DFT results

formula, space group, method, result
Sc2AgZn16, R3m, r2SCAN, absorption cross section per unit volume of a small sphere in water from 400 to 700 nm 10 μm²/μm³; absorption cross section per unit volume of a small sphere in water from 700 to 1350 nm 5.2 μm²/μm³
trigonal LaBaNaBr6, "P-31c, No. 163", r²SCAN+rVV10, me* (DOS) 41 m_0; effective DOS Nc (T = 300 K) 6.6e+21 cm^-3; energy of the next conduction band above the lowest one 0.00 eV; hole effective mass 5.0 m_0; mdh* 11 m_0; valence band effective density of states Nv at room temperature 8.6e+20 cm^-3